At the r²SCAN+rVV10 level, Tl3InMo2O8 (C2) shows a density ρ of 6.67 g/cm³, a decomposition energy (negative if stable) of 83 meV per atom and a cohesive energy Ec of 4.83 eV per atom. According to DFT-PBE, YBi3Te4 (Pm-3m) has a density ρ of 7.53 g/cm³, a decomposition energy (negative if stable) of 254 meV per atom, a cohesive energy Ec of 3.01 eV per atom and a DOS(EF) of 0.77 per eV per atom. At the r²SCAN+rVV10 level, PdPrSb2 (P4/nmm, No. 129) shows a density ρ of 8.18 g/cm³, a decomposition energy (negative if stable) of 0 meV per atom and a DOS(EF) of 0.62 per eV per atom. According to DFT-r2SCAN, alpha-lithium aluminium oxide (R-3m, No. 166) has a density ρ of 3.42 g/cm³, a decomposition energy (negative if stable) of -83 meV per atom and a cohesive energy Ec of 5.68 eV per atom. As measured, LiAlO2 (R-3m) has a density of 3.4 g/cm³ (α, theoretical density). At the DFT-r2SCAN level, Ag3NbSbO14P3 (Cc, No. 9) shows a density ρ of 4.92 g/cm³, a decomposition energy (negative if stable) of 46 meV per atom and a cohesive energy Ec of 4.95 eV per atom. At the r²SCAN+rVV10 level, SnCrRbS4 (Pm, No. 6) shows a density ρ of 3.60 g/cm³, a decomposition energy (negative if stable) of -16 meV per atom and a cohesive energy Ec of 3.92 eV per atom. According to DFT-r2SCAN, Al2PtSrSi (I4mm, No. 107) has a density ρ of 6.17 g/cm³, a decomposition energy (negative if stable) of -13 meV per atom, a cohesive energy Ec of 4.70 eV per atom and a DOS(EF) of 0.35 per eV per atom. At the DFT-r2SCAN level, IrNiLiGe (F-43m, No. 216) shows a density ρ of 11.40 g/cm³, a cohesive energy Ec of 4.68 eV per atom and a DOS(EF) of 0.416 per eV per atom. According to DFT-r2SCAN, Al2ZnZr (P42/mmc, No. 131) has a density ρ of 5.23 g/cm³, a decomposition energy (negative if stable) of -15 meV per atom, a cohesive energy Ec of 4.10 eV per atom and a DOS(EF) of 0.24 per eV per atom. According to DFT-r2SCAN, BiBeH2BO5 (P1, No. 1) has a density ρ of 5.45 g/cm³, a decomposition energy (negative if stable) of 44 meV per atom and a cohesive energy Ec of 4.98 eV per atom. At the DFT-r2SCAN level, PdSn3 (Cmce) (no spin) shows a density ρ of 8.26 g/cm³, a cohesive energy Ec of 3.62 eV per atom and a DOS(EF) of 0.371 per eV per atom. At the r²SCAN+rVV10 level, PtRbCs (P63/mmc, No. 194) shows a density ρ of 6.72 g/cm³ and a cohesive energy Ec of 2.59 eV per atom. According to DFT-r2SCAN, Al3ZnCuSb4 (P-42m, No. 111) has a density ρ of 4.89 g/cm³, a decomposition energy (negative if stable) of 137 meV per atom, a cohesive energy Ec of 3.01 eV per atom and a DOS(EF) of 0.08 per eV per atom. At the r²SCAN+rVV10 level, ThAsBr (Pmmn, No. 59) shows a density ρ of 6.46 g/cm³, a decomposition energy (negative if stable) of 187 meV per atom and a cohesive energy Ec of 5.21 eV per atom. At the r²SCAN+rVV10 level, BiHgRb (P63/mmc, No. 194) shows a density ρ of 7.14 g/cm³, a decomposition energy (negative if stable) of -23 meV per atom, a cohesive energy Ec of 1.75 eV per atom and a DOS(EF) of 0.06 per eV per atom. According to r²SCAN+rVV10, AuLaGe (P63mc, No. 186) has a density ρ of 9.60 g/cm³, a decomposition energy (negative if stable) of -44 meV per atom, a cohesive energy Ec of 5.01 eV per atom and a DOS(EF) of 0.18 per eV per atom. At the DFT-r2SCAN level, KNaSO4 (P3m1) shows a density ρ of 2.72 g/cm³, a decomposition energy (negative if stable) of 14 meV per atom and a cohesive energy Ec of 4.32 eV per atom. According to LAK, Li2ZnSi (F-43m) has a density ρ of 3.24 g/cm³. According to DFT-PBEsol, PdLiH3 (Pm-3m, No. 221) has a density ρ of 4.64 g/cm³ and a DOS(EF) of 0.11 per eV per atom. According to r²SCAN+rVV10, Rb2TeS2 (Imm2) has a density ρ of 3.84 g/cm³, a decomposition energy (negative if stable) of 31 meV per atom and a cohesive energy Ec of 3.03 eV per atom. At the r²SCAN+rVV10 level, beta-lead(II) tellurite shows a density ρ of 7.63 g/cm³, a decomposition energy (negative if stable) of -13 meV per atom and a cohesive energy Ec of 4.10 eV per atom. Experiment gives PbTeO3 (triclinic, P-1) a density of 7.356 g/cm³ (X-ray density). At the DFT-r2SCAN level, TaBe2N2 (P-3m1, No. 164) shows a density ρ of 9.34 g/cm³, a cohesive energy Ec of 5.93 eV per atom and a DOS(EF) of 0.149 per eV per atom. At the r²SCAN+D4 level, AgRhC2O6 (P-3c1, No. 165) shows a density ρ of 4.82 g/cm³ and a decomposition energy (negative if stable) of 62 meV per atom. At the DFT-r2SCAN level, SnNaP (P63mc, No. 186) shows a density ρ of 3.74 g/cm³, a decomposition energy (negative if stable) of -45 meV per atom and a cohesive energy Ec of 2.97 eV per atom. At the r²SCAN+rVV10 level, RbKAu4 (Cmcm) shows a density ρ of 8.99 g/cm³, a decomposition energy (negative if stable) of 129 meV per atom, a cohesive energy Ec of 2.99 eV per atom and a DOS(EF) of 0.30 per eV per atom. At the r²SCAN+rVV10 level, CsIF (I4/mmm) shows a density ρ of 4.66 g/cm³, a decomposition energy (negative if stable) of 6 meV per atom and a cohesive energy Ec of 3.01 eV per atom. At the vdW-DF-cx level, NbTaS2Cl2 (P3m1, No. 156) shows a density ρ of 5.94 g/cm³ and a decomposition energy (negative if stable) of 32 meV per atom. At the r²SCAN+rVV10 level, BaHg2 (Imma) shows a density ρ of 9.84 g/cm³, a decomposition energy (negative if stable) of -55 meV per atom, a cohesive energy Ec of 1.84 eV per atom and a DOS(EF) of 0.52 per eV per atom. At the r²SCAN+D4 level, LiNbCl6 (R-3) shows a density ρ of 2.77 g/cm³ and a decomposition energy (negative if stable) of 23 meV per atom. At the DFT-r2SCAN level, CaTaN2 (R-3m) shows a density ρ of 8.61 g/cm³, a decomposition energy (negative if stable) of 16 meV per atom, a cohesive energy Ec of 6.34 eV per atom and a DOS(EF) of 0.31 per eV per atom. At the r²SCAN+rVV10 level, SnRb2As2 (Ibam, No. 72) shows a density ρ of 4.06 g/cm³, a decomposition energy (negative if stable) of -7 meV per atom and a cohesive energy Ec of 2.80 eV per atom. At the DFT-PBE level, Ir2BaB2 (I4/mmm, No. 139) shows a density ρ of 10.07 g/cm³, a decomposition energy (negative if stable) of -38 meV per atom, a cohesive energy Ec of 6.32 eV per atom and a DOS(EF) of 0.25 per eV per atom.